Computed values

yttrium borate (R-3c) | r2SCANh | formation energy per atom -3.37 eV per atom
Re2IrGaGe4 (P-4n2), temperature: 300 | DFT-r2SCAN | r2SCAN BTE lattice thermal conductivity along c at 300 K 1.64 W m-1 K-1